| Formula | Case | Theory | Remark | Result |
|---|---|---|---|---|
| amorphous In-Zn-O with In:Zn = 1:2 | O atom (neighbours Zn at 1.98 Å (which has 5 O), Zn at 1.98 Å (4 O), In at 2.14 Å (5 O), In at 2.17 Å (5 O)), defect-free melt-quenched model 3, after rearrangement to a lower-energy configuration, 1 eV broadening, energies calibrated against the measured peak of ZnO | r²SCAN with half a core hole | such values missed their lab check; a learned potential made the glass | photon energy at which the O K-edge absorption cross section first reaches 0.25 Mb 531.73 eV; centroid energy of the O K-edge absorption spectrum between 528 and 548 eV 538.91 eV; energy of the 1st of 4 peaks in the oxygen K-edge X-ray absorption spectrum 533.7 eV; position of the 2nd of 4 oxygen K-edge absorption peaks 539.5 eV; O K-edge XAS peak energy E_peak (3rd of 4) 542.6 eV; photon energy of the 4th of 4 absorption maxima at the oxygen K edge 544.8 eV |
| a-In–Ga–Zn–O with cation ratio In:Ga:Zn = 1:3:6 | O atom (neighbours Ga at 1.86 Å (which has 5 O), Zn at 1.87 Å (4 O), Zn at 1.91 Å (4 O); 2.98 Å from the defect) at an O vacancy (charge +2; the missing O was bonded to 1 Ga and 3 Zn; nearest metals Zn at 1.7 Å, Ga at 2.3 Å, Ga at 2.6 Å, Zn at 2.8 Å and Zn at 2.8 Å), spectral broadening 1 eV, measured ZnO peak used as the energy calibration standard | r²SCAN with half a core hole | such values missed their lab check; a learned potential made the glass; includes a lasting rearrangement of the glass | photon energy at which the O K-edge absorption cross section first reaches 0.25 Mb 531.69 eV; centroid energy of the O K-edge absorption spectrum between 528 and 548 eV 539.32 eV; energy of the 1st of 3 peaks in the oxygen K-edge X-ray absorption spectrum 535.2 eV; position of the 2nd of 3 oxygen K-edge absorption peaks 541.0 eV; O K-edge XAS peak energy E_peak (3rd of 3) 542.7 eV |
| melt-quenched amorphous InGaZnO4 (quench rate 3 K/ps) | O atom (neighbours Zn at 1.88 Å (which has 4 O), In at 2.09 Å (5 O), In at 2.09 Å (6 O)), defect-free, melt-quenched sample 8, broadened by 1 eV, energy scale aligned to the experimental peak of ZnO | r²SCAN with half a core hole | such values missed their lab check; a learned potential made the glass | photon energy at which the O K-edge absorption cross section first reaches 0.25 Mb 531.23 eV; centroid energy of the O K-edge absorption spectrum between 528 and 548 eV 538.37 eV; energy of the 1st of 4 peaks in the oxygen K-edge X-ray absorption spectrum 532.8 eV; position of the 2nd of 4 oxygen K-edge absorption peaks 534.9 eV; O K-edge XAS peak energy E_peak (3rd of 4) 538.1 eV; photon energy of the 4th of 4 absorption maxima at the oxygen K edge 539.8 eV |
| a-In–Ga–Zn–O with cation ratio In:Ga:Zn = 1:3:2 | O atom (neighbours Ga at 1.91 Å (which has 4 O), Ga at 1.94 Å (5 O), Zn at 2.01 Å (4 O)), defect-free, melt-quenched sample 8, broadened by 1 eV, energy scale aligned to the experimental peak of ZnO | r²SCAN with half a core hole | such values missed their lab check; a learned potential made the glass | photon energy at which the O K-edge absorption cross section first reaches 0.25 Mb 532.32 eV; centroid energy of the O K-edge absorption spectrum between 528 and 548 eV 538.75 eV; energy of the 1st of 4 peaks in the oxygen K-edge X-ray absorption spectrum 534.5 eV; position of the 2nd of 4 oxygen K-edge absorption peaks 538.4 eV; O K-edge XAS peak energy E_peak (3rd of 4) 540.6 eV; photon energy of the 4th of 4 absorption maxima at the oxygen K edge 544.4 eV |
| amorphous Ga-Zn oxide (Ga:Zn = 1:2) | O atom (neighbours Ga at 1.80 Å (which has 4 O), Zn at 2.02 Å (4 O), Zn at 2.02 Å (5 O)), defect-free, quenched sample 2, 1 eV broadening, energy scale calibrated to ZnO's measured peak | LAK with a full core hole on r²SCAN geometries | such values missed their lab check; a learned potential made the glass | photon energy at which the O K-edge absorption cross section first reaches 0.25 Mb 532.04 eV; centroid energy of the O K-edge absorption spectrum between 528 and 548 eV 538.32 eV; energy of the 1st of 3 peaks in the oxygen K-edge X-ray absorption spectrum 534.1 eV; position of the 2nd of 3 oxygen K-edge absorption peaks 537.2 eV; O K-edge XAS peak energy E_peak (3rd of 3) 544.7 eV |
| amorphous In2O3 | O atom (neighbours In at 2.08 Å (which has 5 O), In at 2.16 Å (5 O), In at 2.23 Å (5 O), In at 2.24 Å (4 O); 2.61 Å from the defect) at an O vacancy (charge 0; the missing O was bonded to 4 In; nearest metals In at 1.7 Å, In at 2.0 Å, In at 2.3 Å, In at 2.7 Å and In at 3.4 Å), spectral broadening 1 eV, measured ZnO peak used as the energy calibration standard | LAK with a full core hole on r²SCAN geometries | such values missed their lab check; a learned potential made the glass | photon energy at which the O K-edge absorption cross section first reaches 0.25 Mb 531.36 eV; centroid energy of the O K-edge absorption spectrum between 528 and 548 eV 538.50 eV; energy of the 1st of 4 peaks in the oxygen K-edge X-ray absorption spectrum 532.8 eV; position of the 2nd of 4 oxygen K-edge absorption peaks 535.8 eV; O K-edge XAS peak energy E_peak (3rd of 4) 539.8 eV; photon energy of the 4th of 4 absorption maxima at the oxygen K edge 545.6 eV |
| amorphous In-Ga-Zn oxide (In:Ga:Zn = 1:1:4) | O atom (neighbours Zn at 1.96 Å (which has 4 O), Zn at 2.00 Å (4 O), In at 2.13 Å (5 O), In at 2.19 Å (5 O)), defect-free, quenched sample 5, 1 eV broadening, energy scale calibrated to ZnO's measured peak | r²SCAN with a full core hole | such values missed their lab check; a learned potential made the glass | photon energy at which the O K-edge absorption cross section first reaches 0.25 Mb 531.79 eV; centroid energy of the O K-edge absorption spectrum between 528 and 548 eV 538.49 eV; energy of the 1st of 3 peaks in the oxygen K-edge X-ray absorption spectrum 533.9 eV; position of the 2nd of 3 oxygen K-edge absorption peaks 538.4 eV; O K-edge XAS peak energy E_peak (3rd of 3) 546.0 eV |
| amorphous In-Ga-O with In:Ga = 2:1 | O atom (neighbours Ga at 1.90 Å (which has 5 O), Ga at 1.99 Å (4 O), In at 2.13 Å (6 O), In at 2.43 Å (6 O); 2.79 Å from the defect) at an O vacancy (charge +2; the missing O was bonded to 1 In and 2 Ga; nearest metals Ga at 2.3 Å, Ga at 2.4 Å, In at 2.4 Å, Ga at 3.1 Å and Ga at 3.1 Å), spectral broadening 1 eV, measured ZnO peak used as the energy calibration standard | r²SCAN with half a core hole | such values missed their lab check; a learned potential made the glass; the structure isn't a minimum in HSE06; includes a lasting rearrangement of the glass | photon energy at which the O K-edge absorption cross section first reaches 0.25 Mb 531.33 eV; centroid energy of the O K-edge absorption spectrum between 528 and 548 eV 539.00 eV; energy of the 1st of 4 peaks in the oxygen K-edge X-ray absorption spectrum 532.7 eV; position of the 2nd of 4 oxygen K-edge absorption peaks 534.4 eV; O K-edge XAS peak energy E_peak (3rd of 4) 540.8 eV; photon energy of the 4th of 4 absorption maxima at the oxygen K edge 544.7 eV |
| amorphous In-Ga-O with In:Ga = 3:1 | O atom (neighbours Ga at 1.98 Å (which has 4 O), Ga at 2.08 Å (5 O), In at 2.24 Å (5 O), In at 2.29 Å (5 O); 2.19 Å from the defect) at an O vacancy (charge +2; the missing O was bonded to 2 In and 1 Ga; nearest metals In at 2.3 Å, Ga at 2.3 Å, In at 2.4 Å, Ga at 3.2 Å and In at 3.4 Å), spectral broadening 1 eV, measured ZnO peak used as the energy calibration standard | r²SCAN with half a core hole | such values missed their lab check; a learned potential made the glass; includes a lasting rearrangement of the glass | photon energy at which the O K-edge absorption cross section first reaches 0.25 Mb 531.45 eV; centroid energy of the O K-edge absorption spectrum between 528 and 548 eV 538.41 eV; energy of the 1st of 2 peaks in the oxygen K-edge X-ray absorption spectrum 534.0 eV; position of the 2nd of 2 oxygen K-edge absorption peaks 538.8 eV |
| amorphous In-Zn-O with In:Zn = 1:5 | O atom (neighbours Zn at 1.90 Å (which has 3 O), Zn at 1.92 Å (4 O), Zn at 2.01 Å (4 O), Zn at 2.04 Å (4 O); 2.4 Å from the defect) at an O vacancy (charge +2; the missing O was bonded to 4 Zn; nearest metals Zn at 1.9 Å, Zn at 2.3 Å, Zn at 2.3 Å, Zn at 2.6 Å and Zn at 3.1 Å), spectral broadening 1 eV, measured ZnO peak used as the energy calibration standard | r²SCAN with a full core hole | such values missed their lab check; a learned potential made the glass | photon energy at which the O K-edge absorption cross section first reaches 0.25 Mb 531.83 eV; centroid energy of the O K-edge absorption spectrum between 528 and 548 eV 538.95 eV; energy of the 1st of 3 peaks in the oxygen K-edge X-ray absorption spectrum 535.1 eV; position of the 2nd of 3 oxygen K-edge absorption peaks 540.5 eV; O K-edge XAS peak energy E_peak (3rd of 3) 542.8 eV |
| amorphous Ga2O3 | O atom (neighbours Ga at 1.82 Å (which has 5 O), Ga at 1.82 Å (4 O), Ga at 1.93 Å (5 O)), defect-free, quenched sample 7, 1 eV broadening, energy scale calibrated to ZnO's measured peak | LAK with a full core hole on r²SCAN geometries | such values missed their lab check; a learned potential made the glass | photon energy at which the O K-edge absorption cross section first reaches 0.25 Mb 533.12 eV; centroid energy of the O K-edge absorption spectrum between 528 and 548 eV 539.19 eV; energy of the 1st of 3 peaks in the oxygen K-edge X-ray absorption spectrum 534.5 eV; position of the 2nd of 3 oxygen K-edge absorption peaks 538.1 eV; O K-edge XAS peak energy E_peak (3rd of 3) 543.7 eV |
| amorphous Ga-Zn oxide (Ga:Zn = 1:1) | O atom (neighbours Ga at 1.88 Å (which has 5 O), Zn at 1.96 Å (5 O), Zn at 2.00 Å (4 O), Zn at 2.13 Å (5 O)), defect-free, quenched sample 3, 1 eV broadening, energy scale calibrated to ZnO's measured peak | r²SCAN with half a core hole | such values missed their lab check; a learned potential made the glass | photon energy at which the O K-edge absorption cross section first reaches 0.25 Mb 532.35 eV; centroid energy of the O K-edge absorption spectrum between 528 and 548 eV 539.31 eV; energy of the 1st of 2 peaks in the oxygen K-edge X-ray absorption spectrum 534.8 eV; position of the 2nd of 2 oxygen K-edge absorption peaks 540.1 eV |
| amorphous In-Ga-Zn oxide (In:Ga:Zn = 3:2:1) | mean spectrum of 8 random O atoms, defect-free, quenched sample 7, 1 eV broadening, energy scale calibrated to ZnO's measured peak | LAK with a full core hole on r²SCAN geometries | such values missed their lab check; a learned potential made the glass | photon energy at which the O K-edge absorption cross section first reaches 0.25 Mb 531.78 eV; centroid energy of the O K-edge absorption spectrum between 528 and 548 eV 538.52 eV; energy of the 1st of 2 peaks in the oxygen K-edge X-ray absorption spectrum 533.6 eV; position of the 2nd of 2 oxygen K-edge absorption peaks 538.0 eV |
| amorphous Ga-Zn oxide (Ga:Zn = 1:5) | O atom (neighbours Zn at 1.93 Å (which has 3 O), Zn at 1.94 Å (4 O), Zn at 1.95 Å (4 O), Zn at 2.15 Å (4 O)), defect-free, quenched sample 5, 1 eV broadening, energy scale calibrated to ZnO's measured peak | LAK with a full core hole on r²SCAN geometries | such values missed their lab check; a learned potential made the glass | photon energy at which the O K-edge absorption cross section first reaches 0.25 Mb 531.66 eV; centroid energy of the O K-edge absorption spectrum between 528 and 548 eV 538.75 eV; energy of the 1st of 3 peaks in the oxygen K-edge X-ray absorption spectrum 534.0 eV; position of the 2nd of 3 oxygen K-edge absorption peaks 537.3 eV; O K-edge XAS peak energy E_peak (3rd of 3) 542.9 eV |
| amorphous In-Ga-O with In:Ga = 1:1 | O atom (neighbours Ga at 1.91 Å (which has 5 O), In at 2.04 Å (5 O), In at 2.13 Å (6 O)), defect-free, melt-quenched sample 6, broadened by 1 eV, energy scale aligned to the experimental peak of ZnO | r²SCAN with a full core hole | such values missed their lab check; a learned potential made the glass | photon energy at which the O K-edge absorption cross section first reaches 0.25 Mb 531.39 eV; centroid energy of the O K-edge absorption spectrum between 528 and 548 eV 538.49 eV; energy of the 1st of 3 peaks in the oxygen K-edge X-ray absorption spectrum 533.3 eV; position of the 2nd of 3 oxygen K-edge absorption peaks 538.7 eV; O K-edge XAS peak energy E_peak (3rd of 3) 543.9 eV |
| amorphous In-Ga-Zn oxide (In:Ga:Zn = 2:1:2) | O atom (neighbours Ga at 1.82 Å (which has 4 O), Ga at 1.87 Å (4 O), Zn at 2.01 Å (5 O)), defect-free, quenched sample 5, 1 eV broadening, energy scale calibrated to ZnO's measured peak | LAK with a full core hole on r²SCAN geometries | such values missed their lab check; a learned potential made the glass | photon energy at which the O K-edge absorption cross section first reaches 0.25 Mb 532.63 eV; centroid energy of the O K-edge absorption spectrum between 528 and 548 eV 538.66 eV; energy of the 1st of 3 peaks in the oxygen K-edge X-ray absorption spectrum 535.1 eV; position of the 2nd of 3 oxygen K-edge absorption peaks 543.0 eV; O K-edge XAS peak energy E_peak (3rd of 3) 544.7 eV |
| amorphous In-Ga oxide (In:Ga = 1:2) | O atom (neighbours Ga at 1.91 Å (which has 4 O), Ga at 1.93 Å (5 O), In at 2.05 Å (5 O); 1.44 Å from the defect) at an O vacancy (charge +2; the missing O was bonded to 1 In and 2 Ga; nearest metals Ga at 1.7 Å, Ga at 2.0 Å, In at 2.5 Å, Ga at 3.0 Å and Ga at 3.0 Å), 1 eV broadening, energy scale calibrated to ZnO's measured peak | LAK with a full core hole on r²SCAN geometries | such values missed their lab check; a learned potential made the glass | photon energy at which the O K-edge absorption cross section first reaches 0.25 Mb 532.24 eV; centroid energy of the O K-edge absorption spectrum between 528 and 548 eV 538.59 eV; energy of the 1st of 4 peaks in the oxygen K-edge X-ray absorption spectrum 534.3 eV; position of the 2nd of 4 oxygen K-edge absorption peaks 536.6 eV; O K-edge XAS peak energy E_peak (3rd of 4) 539.2 eV; photon energy of the 4th of 4 absorption maxima at the oxygen K edge 546.2 eV |
| amorphous In-Ga-Zn oxide (In:Ga:Zn = 1:1:2) | O atom (neighbours Ga at 1.84 Å (which has 4 O), Ga at 1.88 Å (4 O), Zn at 2.06 Å (4 O), Zn at 2.44 Å (4 O)), defect-free, quenched sample 5, 1 eV broadening, energy scale calibrated to ZnO's measured peak | LAK with a full core hole on r²SCAN geometries | such values missed their lab check; a learned potential made the glass | photon energy at which the O K-edge absorption cross section first reaches 0.25 Mb 532.93 eV; centroid energy of the O K-edge absorption spectrum between 528 and 548 eV 538.43 eV; photon energy at the only peak of the oxygen K-edge X-ray absorption spectrum 535.1 eV |
| amorphous In-Ga-Zn oxide (In:Ga:Zn = 2:1:1) | O atom (neighbours Ga at 1.83 Å (which has 4 O), Zn at 2.00 Å (4 O), Zn at 2.04 Å (4 O), In at 2.22 Å (5 O)), defect-free, quenched sample 7, 1 eV broadening, energy scale calibrated to ZnO's measured peak | r²SCAN with a full core hole | such values missed their lab check; a learned potential made the glass | photon energy at which the O K-edge absorption cross section first reaches 0.25 Mb 532.55 eV; centroid energy of the O K-edge absorption spectrum between 528 and 548 eV 538.78 eV; energy of the 1st of 3 peaks in the oxygen K-edge X-ray absorption spectrum 534.2 eV; position of the 2nd of 3 oxygen K-edge absorption peaks 537.5 eV; O K-edge XAS peak energy E_peak (3rd of 3) 541.4 eV |
| amorphous In-Zn-O with In:Zn = 5:1 | O atom (neighbours Zn at 1.89 Å (which has 4 O), In at 2.13 Å (6 O), In at 2.19 Å (6 O), In at 2.23 Å (5 O)), defect-free, melt-quenched sample 5, broadened by 1 eV, energy scale aligned to the experimental peak of ZnO | r²SCAN with half a core hole | such values missed their lab check; a learned potential made the glass | photon energy at which the O K-edge absorption cross section first reaches 0.25 Mb 531.66 eV; centroid energy of the O K-edge absorption spectrum between 528 and 548 eV 538.82 eV; energy of the 1st of 2 peaks in the oxygen K-edge X-ray absorption spectrum 534.7 eV; position of the 2nd of 2 oxygen K-edge absorption peaks 539.3 eV |
| a-In–Ga–Zn–O with cation ratio In:Ga:Zn = 3:1:2 | mean spectrum of 8 random O atoms, defect-free, melt-quenched sample 6, broadened by 1 eV, energy scale aligned to the experimental peak of ZnO | r²SCAN with a full core hole | such values missed their lab check; a learned potential made the glass | photon energy at which the O K-edge absorption cross section first reaches 0.25 Mb 531.84 eV; centroid energy of the O K-edge absorption spectrum between 528 and 548 eV 538.47 eV; photon energy at the only peak of the oxygen K-edge X-ray absorption spectrum 534.4 eV |
| amorphous Ga-Zn-O with Ga:Zn = 2:1 | O atom (neighbours Ga at 1.89 Å (which has 4 O), Ga at 1.92 Å (4 O), Ga at 1.94 Å (4 O); 2.19 Å from the defect) at an O vacancy (charge +2; the missing O was bonded to 3 Ga; nearest metals Ga at 1.7 Å, Ga at 1.9 Å, Ga at 2.5 Å, Ga at 3.3 Å and Zn at 3.3 Å), spectral broadening 1 eV, measured ZnO peak used as the energy calibration standard | r²SCAN with half a core hole | such values missed their lab check; a learned potential made the glass; includes a lasting rearrangement of the glass | photon energy at which the O K-edge absorption cross section first reaches 0.25 Mb 532.58 eV; centroid energy of the O K-edge absorption spectrum between 528 and 548 eV 539.08 eV; energy of the 1st of 3 peaks in the oxygen K-edge X-ray absorption spectrum 534.6 eV; position of the 2nd of 3 oxygen K-edge absorption peaks 540.2 eV; O K-edge XAS peak energy E_peak (3rd of 3) 543.0 eV |
| amorphous In-Zn-O with In:Zn = 1:1 | O atom (neighbours Zn at 1.96 Å (which has 4 O), In at 2.09 Å (4 O), In at 2.14 Å (6 O), Zn at 2.22 Å (5 O)), defect-free, melt-quenched sample 5, broadened by 1 eV, energy scale aligned to the experimental peak of ZnO | LAK with a full core hole on r²SCAN geometries | such values missed their lab check; a learned potential made the glass | photon energy at which the O K-edge absorption cross section first reaches 0.25 Mb 531.34 eV; centroid energy of the O K-edge absorption spectrum between 528 and 548 eV 538.32 eV; energy of the 1st of 2 peaks in the oxygen K-edge X-ray absorption spectrum 536.3 eV; position of the 2nd of 2 oxygen K-edge absorption peaks 546.1 eV |
| amorphous In-Zn-O with In:Zn = 1:3 | O atom (of a hydroxyl; neighbours Zn at 2.07 Å (which has 4 O), In at 2.22 Å (6 O), In at 2.35 Å (6 O); H at 0.974 Å; 0.97 Å from the defect) at interstitial H (charge +1; as a hydroxyl; nearest metals Zn at 2.4 Å, In at 2.5 Å, Zn at 2.5 Å, In at 2.6 Å and Zn at 3.0 Å), spectral broadening 1 eV, measured ZnO peak used as the energy calibration standard | r²SCAN with half a core hole | such values missed their lab check; a learned potential made the glass | photon energy at which the O K-edge absorption cross section first reaches 0.25 Mb 533.49 eV; centroid energy of the O K-edge absorption spectrum between 528 and 548 eV 539.61 eV; energy of the 1st of 2 peaks in the oxygen K-edge X-ray absorption spectrum 536.2 eV; position of the 2nd of 2 oxygen K-edge absorption peaks 539.0 eV |